Calculated properties

Formula  Symmetry  Functional  Formation energy per atom [eV atom⁻¹]
Cs4HgP2S8  P-1  r2SCAN+rVV10  -1.0
Tl2CuZnF6  I4/mmm  r²SCAN  -2.1